Calculated properties

Formula  System  Functional  a_iso(¹⁷O) [MHz]  ¹⁷O dipolar hyperfine coupling T (A∥ = a_iso + 2T) [MHz]  ¹⁷O quadrupolar coupling constant CQ [MHz]  EFG asymmetry parameter η  N↑ − N↓ in the atom's Voronoi cell [electrons]  Spin-up minus spin-down p occupation in the atom's PAW sphere [electrons]
monoclinic HfO₂  Tc replacing Hf, charge +1, spin 1, about C1 symmetry, nucleus: O with 1 Tc at 2.06 Å and 3 Hf at 2.17 to 2.28 Å, 2.06 Å from the atom with the most spin  HSE06  -1.44  -3.20  -4.19  0.24  0.038  0.015